DFT results

1. vacancy-ordered double perovskite Cs2SnCl6 (Fm-3m), -1.2% biaxial strain in the (001) plane: GLLB-SC conduction-band effective mass 0.71 m_0
2. barium calcium titanium oxide (BaCaTi2O6) (Pmm2): rSCAN (remark: doubtful) conduction-band effective mass 0.75 m_0
3. PdAs6H12O4 (C2/m): rev-vdW-DF2 (remark: doubtful) conduction-band effective mass 1.80 m_0
4. In2GaAl3P2N4 (P1), (001)-plane biaxial strain: +3.6%: rev-vdW-DF2 conduction-band effective mass 0.12 m_0
5. MgSc2GeO6 (P21/c), under 10 GPa pressure: r2SCAN+D3(BJ) conduction-band effective mass 1.90 m_0
6. strontium bismuth selenide (Sr2Bi2Se5) (P-3m1): DFT (LDA) conduction-band effective mass 0.17 m_0
7. potassium scandium hafnium oxide (KScHf2O6) (P4/mmm): DFT-r2SCAN (remark: doubtful) conduction-band effective mass 1.27 m_0
8. Ca2HfGeO6 (P4/mmm): DFT-PBEsol conduction-band effective mass 0.35 m_0
9. NaCrO2 (C2/m): mBJ (remark: doubtful) conduction-band effective mass 1.95 m_0
10. ZrSi5C6 (P3m1): DFT-PBE conduction-band effective mass 0.76 m_0
11. LiBiV2O7 (C2), +1.6% uniaxial strain along [001]: DFT-r2SCAN (remark: doubtful) conduction-band effective mass 2.11 m_0
12. indium aluminum antimonide (InAl4Sb5) (R3m), under 1 GPa pressure: vdW-DF2 conduction-band effective mass 0.07 m_0